## LiAg2VO4 (space group I-4)
DFT-r2SCAN results
energy spacing of the two uppermost valence bands: 0.24 eV

## ScHfPd4 (space group C2/m)
DFT-r2SCAN results
R at λ = 450 nm: 36 %
R at λ = 550 nm: 38 %
R at λ = 633 nm: 40 %
R at λ = 650 nm: 41 %

## BaRh4Bi12 (space group Im-3)
r²SCAN+rVV10 results
minimum Rh–Bi interatomic distance: 2.73 Å
minimum Ba–Bi interatomic distance: 3.66 Å

## Na4Ni3Sb2O10 (space group C2/m)
r²SCAN+U results
hole eff. mass (b direction): 36 m₀

## NiAs-type cobalt(II) sulfide (space group P63/mmc)
DFT-r2SCAN results
size of the S NMR quadrupolar coupling C_Q: 3.52 MHz
max. NQR freq. (S): 1.89 MHz

## Ca3Cu2Ge4 (space group C2/m)
DFT-r2SCAN results
Cu 3d electron count per atom (filled states): 9.8
mean energy of the filled copper 3d states measured from the Fermi level: -3.29 eV
Ge 4s electron count per atom (filled states): 1.5
mean energy of the filled germanium 4s states measured from the Fermi level: -8.65 eV
Ge 4p electron count per atom (filled states): 3.5
mean energy of the filled germanium 4p states measured from the Fermi level: -2.57 eV

## La3BiTe2 (space group P-3m1)
r²SCAN+rVV10 results
minimum La–Te interatomic distance: 3.25 Å
minimum La–Bi interatomic distance: 3.27 Å

## C11H11CdN3O8 (space group P-1)
r²SCAN+rVV10 results
stiffness matrix element C24: 3.2 GPa
stiffness matrix element C25: -2.9 GPa
stiffness matrix element C26: -11.6 GPa
stiffness matrix element C34: 8.1 GPa
stiffness matrix element C35: -7.3 GPa
stiffness matrix element C36: -6.0 GPa

## Zr2Al3 (space group P4/m)
DFT-r2SCAN results
stiffness matrix element C16: -0.7 GPa

## Li4VI6F (space group Cm)
r²SCAN+U+rVV10 shifted to the HSE06 gap results
long-wavelength refractive index: 2.06
ion-clamped dielectric constant: 4.24
index of refraction n for 589 nm light: 2.41
double refraction at long wavelengths: 0.040
Δn(589 nm): 0.360
direct absorption onset at α = 1 μm⁻¹: 1.97 eV

## vanadium antimonate (space group I41md)
DFT-r2SCAN results
CBM effective mass: 0.38 m₀

## Sc2HfZn5 (space group I4/mmm)
DFT-r2SCAN results
ħω_p (intraband, unscreened): 2.92 eV
energy of the lowest-lying plasmon: 13.71 eV
fraction of incident sunlight absorbed by an opaque specimen: 44 %
light transmittance τ_v of a 10 nm layer: 23 %
width of the hyperbolic region: 0.00 eV
average interband ε₂ between 800 and 2500 nm: 38